Calculated properties

- amorphous Ga-Zn-O with Ga:Zn = 1:1, O atom (bonded to 1 Ga and 3 Zn; 3.25 Å from the defect) at an O vacancy holding one H (charge +1; as H on metal; the missing O was bonded to 2 Ga and 1 Zn; nearest metals Zn at 1.9 Å, Ga at 2.0 Å, Ga at 3.1 Å, Zn at 3.3 Å and Zn at 3.5 Å): DFT (r2SCAN) (remark: such values missed their lab check; a learned potential made the glass) ¹⁷O NMR quadrupolar coupling parameter C_Q 2.60 MHz, η (EFG) 0.62
- amorphous In-Ga-O with In:Ga = 1:5, O atom (bonded to 1 In and 2 Ga; 3.52 Å from the defect) at interstitial H (charge +1; as a hydroxyl; nearest metals Ga at 2.3 Å, Ga at 2.5 Å, In at 2.8 Å, Ga at 2.8 Å and In at 3.3 Å): LAK on r2SCAN geometries (remark: such values missed their lab check; a learned potential made the glass; includes a lasting rearrangement of the glass) ¹⁷O NMR quadrupolar coupling parameter C_Q 3.94 MHz
- amorphous In-Ga-Zn oxide (In:Ga:Zn = 2:3:1), O atom (bonded to 4 In; 2.39 Å from the defect) at interstitial H (charge -1; as H on metal; nearest metals In at 1.9 Å, In at 2.0 Å, Ga at 2.7 Å, In at 3.1 Å and Zn at 3.2 Å): DFT (r2SCAN) (remark: such values missed their lab check; a learned potential made the glass; usually not the lowest form at this charge; includes a lasting rearrangement of the glass) ¹⁷O NMR quadrupolar coupling parameter C_Q -1.96 MHz, η (EFG) 0.39
- amorphous Ga-Zn oxide (Ga:Zn = 1:2), O atom (bonded to 1 Ga and 3 Zn; 3.11 Å from the defect) at an O vacancy holding one H (charge +1; as H on metal; the missing O was bonded to 1 Ga and 3 Zn; nearest metals Zn at 1.7 Å, Zn at 2.3 Å, Zn at 2.5 Å, Zn at 2.6 Å and Ga at 3.3 Å): HSE06 on r2SCAN geometries (remark: such values missed their lab check; a learned potential made the glass; includes a lasting rearrangement of the glass) ¹⁷O NMR quadrupolar coupling parameter C_Q 3.36 MHz
- amorphous In-Zn-O with In:Zn = 2:1, O atom (bonded to 2 In and 2 Zn at 1.98 to 2.21 Å), defect-free quenched configuration #5: DFT (r2SCAN) (remark: such values missed their lab check; a learned potential made the glass) ¹⁷O NMR quadrupolar coupling parameter C_Q 1.97 MHz, η (EFG) 0.78
- amorphous InGaZnO_x (In/Ga/Zn molar ratio 3/2/1), O atom (bonded to 2 In and 2 Ga; to 1 In and 2 Ga without the defect; 3.25 Å from the defect) at an O vacancy with one H 6.8 Å away (charge +1; as H on metal; the missing O was bonded to 2 In, 1 Ga and 1 Zn; the metals nearest to the vacant site are Zn at 1.9 Å, In at 1.9 Å, Ga at 2.3 Å, In at 2.5 Å and In at 3.4 Å): HSE06 on r2SCAN geometries (remark: such values missed their lab check; a learned potential made the glass; includes a lasting rearrangement of the glass; the sign means little, as η is near 1) ¹⁷O NMR quadrupolar coupling parameter C_Q -3.00 MHz
- amorphous form of In2O3, O atom (bonded to 3 In at 2.05 to 2.15 Å), defect-free quenched configuration #6: HSE06 on r2SCAN geometries (remark: such values missed their lab check; a learned potential made the glass) ¹⁷O NMR quadrupolar coupling parameter C_Q 5.38 MHz
- amorphous form of Ga2O3, O atom (bonded to 3 Ga; 3.95 Å from the defect) at an O vacancy (charge 0; the missing O was bonded to 3 Ga; nearest metals Ga at 1.4 Å, Ga at 1.7 Å, Ga at 2.3 Å, Ga at 3.0 Å and Ga at 3.6 Å): HSE06 on r2SCAN geometries (remark: such values missed their lab check; a learned potential made the glass) ¹⁷O NMR quadrupolar coupling parameter C_Q 5.60 MHz
- amorphous InGaZnO_x (In/Ga/Zn molar ratio 3/1/1), O atom (bonded to 3 In and 1 Zn; 3.08 Å from the defect) at an O vacancy with one H 2.1 Å away (charge -1; as H on metal; the missing O was bonded to 1 In and 3 Zn; the metals nearest to the vacant site are Zn at 1.6 Å, Zn at 1.9 Å, In at 2.0 Å, Zn at 2.7 Å and Zn at 3.3 Å): DFT (r2SCAN) (remark: such values missed their lab check; a learned potential made the glass; it may ionize in a larger cell; metals trap two of the electrons, and in HSE06 such forms are almost never as stable as charge +1) ¹⁷O NMR quadrupolar coupling parameter C_Q -2.30 MHz, η (EFG) 0.57
- amorphous In-Zn-O with In:Zn = 1:2, O atom (bonded to 2 In and 2 Zn; 3.09 Å from the defect) at an O vacancy holding one H (charge -1; as H on metal; the missing O was bonded to 5 Zn; nearest metals Zn at 1.8 Å, Zn at 1.9 Å, Zn at 2.1 Å, Zn at 2.2 Å and Zn at 2.3 Å): LAK on r2SCAN geometries (remark: such values missed their lab check; a learned potential made the glass; it may ionize in a larger cell; metals trap two of the electrons, and in HSE06 such forms are almost never as stable as charge +1) ¹⁷O NMR quadrupolar coupling parameter C_Q -1.87 MHz
- amorphous Ga-Zn-O with Ga:Zn = 2:1, O atom (bonded to 2 Ga and 1 Zn at 1.84 to 1.96 Å), defect-free quenched configuration #4: DFT (r2SCAN) (remark: such values missed their lab check; a learned potential made the glass) ¹⁷O NMR quadrupolar coupling parameter C_Q 6.25 MHz, η (EFG) 0.33
- amorphous InGaZnO_x (In/Ga/Zn molar ratio 1/2/1), O atom (bonded to 2 In, 1 Ga and 1 Zn; 2.73 Å from the defect) at an O vacancy (charge 0; the missing O was bonded to 1 In and 2 Ga; nearest metals Ga at 1.5 Å, Ga at 1.6 Å, In at 2.3 Å, Zn at 2.9 Å and Zn at 2.9 Å): DFT (r2SCAN) (remark: such values missed their lab check; a learned potential made the glass) ¹⁷O NMR quadrupolar coupling parameter C_Q 2.50 MHz, η (EFG) 0.58
- amorphous Ga-Zn-O with Ga:Zn = 1:5, O atom (bonded to 4 Zn at 1.95 to 2.08 Å) (the lower in coupling of 2 such), defect-free quenched configuration #4: HSE06 on r2SCAN geometries (remark: such values missed their lab check; a learned potential made the glass) ¹⁷O NMR quadrupolar coupling parameter C_Q -1.63 MHz
- amorphous Ga-Zn-O with Ga:Zn = 5:1, O atom (bonded to 2 Ga and 1 Zn; 3.68 Å from the defect) at interstitial H (charge -1; as a hydroxyl; nearest metals Ga at 2.3 Å, Ga at 2.4 Å, Ga at 2.6 Å, Zn at 2.7 Å and Ga at 3.1 Å): DFT (r2SCAN) (remark: such values missed their lab check; a learned potential made the glass; metals trap two of the electrons) ¹⁷O NMR quadrupolar coupling parameter C_Q -2.91 MHz, η (EFG) 0.76
- amorphous In-Ga oxide (In:Ga = 1:1), O atom (bonded to 2 In and 1 Ga at 1.89 to 2.16 Å), defect-free, quenched sample 5: DFT (r2SCAN) (remark: such values missed their lab check; a learned potential made the glass) ¹⁷O NMR quadrupolar coupling parameter C_Q 5.81 MHz, η (EFG) 0.25
- amorphous In-Zn-O with In:Zn = 5:1, O atom (bonded to 3 In and 1 Zn; 2.99 Å from the defect) at an O vacancy holding one H (charge +1; as H on metal; the missing O was bonded to 4 In; nearest metals In at 2.0 Å, In at 2.4 Å, In at 2.5 Å, In at 2.7 Å and Zn at 3.1 Å): DFT (r2SCAN) (remark: such values missed their lab check; a learned potential made the glass) ¹⁷O NMR quadrupolar coupling parameter C_Q 2.03 MHz, η (EFG) 0.83
- amorphous In-Ga oxide (In:Ga = 2:1), O atom (bonded to 3 In and 1 Ga; 2.45 Å from the defect) at an O vacancy holding one H (charge -1; as H on metal; the missing O was bonded to 2 In and 2 Ga; nearest metals In at 1.9 Å, Ga at 2.1 Å, In at 2.2 Å, Ga at 2.3 Å and Ga at 3.4 Å): LAK on r2SCAN geometries (remark: such values missed their lab check; a learned potential made the glass; it may ionize in a larger cell; metals trap two of the electrons, and in HSE06 such forms are almost never as stable as charge +1; includes a lasting rearrangement of the glass) ¹⁷O NMR quadrupolar coupling parameter C_Q 3.88 MHz
- amorphous In-Zn-O with In:Zn = 1:5, O atom (bonded to 1 In and 3 Zn at 1.96 to 2.14 Å), defect-free quenched configuration #5: HSE06 on r2SCAN geometries (remark: such values missed their lab check; a learned potential made the glass) ¹⁷O NMR quadrupolar coupling parameter C_Q 1.97 MHz
- amorphous InGaZnO_x (In/Ga/Zn molar ratio 1/4/1), O atom (bonded to 1 In, 2 Ga and 1 Zn; 3.71 Å from the defect) at an O vacancy (charge 0; the missing O was bonded to 2 Ga and 1 Zn; nearest metals Ga at 1.6 Å, Zn at 1.7 Å, Ga at 2.2 Å, Ga at 2.6 Å and In at 3.3 Å): LAK on r2SCAN geometries (remark: such values missed their lab check; a learned potential made the glass; the sign means little, as η is near 1) ¹⁷O NMR quadrupolar coupling parameter C_Q 1.66 MHz
- a-InGaZnO4 obtained at a quenching rate of 3 K ps⁻¹, O atom (bonded to 2 Ga and 1 Zn at 1.86 to 1.96 Å), defect-free quenched configuration #6: DFT (r2SCAN) (remark: such values missed their lab check; a learned potential made the glass) ¹⁷O NMR quadrupolar coupling parameter C_Q 5.76 MHz, η (EFG) 0.54
- amorphous In-Ga-O with In:Ga = 3:1, O atom (bonded to 2 In and 2 Ga; 3.46 Å from the defect) at interstitial H (charge -1; as a hydroxyl; nearest metals Ga at 2.7 Å, Ga at 2.7 Å, In at 2.8 Å, In at 2.8 Å and Ga at 3.2 Å): LAK on r2SCAN geometries (remark: such values missed their lab check; a learned potential made the glass; metals trap two of the electrons, and in HSE06 such forms are almost never as stable as charge +1; includes a lasting rearrangement of the glass) ¹⁷O NMR quadrupolar coupling parameter C_Q -2.92 MHz
- amorphous In-Ga-O with In:Ga = 1:2, O atom (bonded to 1 In and 2 Ga; 2.77 Å from the defect) at an O vacancy (charge +2; the missing O was bonded to 1 In and 3 Ga; nearest metals Ga at 1.8 Å, Ga at 2.3 Å, In at 2.8 Å, Ga at 3.2 Å and Ga at 3.5 Å): DFT (r2SCAN) (remark: such values missed their lab check; a learned potential made the glass) ¹⁷O NMR quadrupolar coupling parameter C_Q 5.84 MHz, η (EFG) 0.33
- amorphous In-Zn-O with In:Zn = 1:3, O atom (bonded to 2 In and 2 Zn; to 2 In and 1 Zn without the defect; 3.65 Å from the defect) at interstitial H (charge +1; as a hydroxyl; nearest metals Zn at 2.3 Å, Zn at 2.5 Å, In at 2.8 Å, In at 2.8 Å and In at 3.0 Å): HSE06 on r2SCAN geometries (remark: such values missed their lab check; a learned potential made the glass; includes a lasting rearrangement of the glass) ¹⁷O NMR quadrupolar coupling parameter C_Q 3.65 MHz
- amorphous InGaZnO_x (In/Ga/Zn molar ratio 10/1/1), O atom (bonded to 3 In and 1 Ga at 1.85 to 2.31 Å), defect-free quenched configuration #5: HSE06 on r2SCAN geometries (remark: such values missed their lab check; a learned potential made the glass) ¹⁷O NMR quadrupolar coupling parameter C_Q -2.90 MHz